Simulation summary

When InGe2SbTe5 [P3m1, No. 156] is calculated with r2SCAN+rVV10, the D(E_F) with spin-orbit interaction is 0.32 per eV per atom.
We ran r2SCAN+rVV10 on InSbTe3 [P2_1/m, No. 11] and found that its unsigned quadrupole coupling constant (QCC) of Sb is 34.8 MHz and its position of the highest-frequency peak in the antimony NQR spectrum is 9.87 MHz.
When Np3Ba2S8 [C2/m, No. 12] is calculated with r2SCAN+rVV10, the conduction-band density-of-states effective mass is 10 m_e, the N_c at 300 K is 8e+20 cm⁻³, the ΔE to next CB (same spin) is 0.00 eV, the energy separation to the opposite-spin conduction band minimum is 0.87 eV, the effective mass (holes) is 8.0 m_e and the m_h* (DOS) is 7.3 m_e.
We ran r2SCAN on La3Au4Ga2 [C2/m] and found that its bandwidth of hyperbolic dispersion is 0.00 eV and its average interband dielectric loss factor ε″ over the 800–2500 nm band is 39.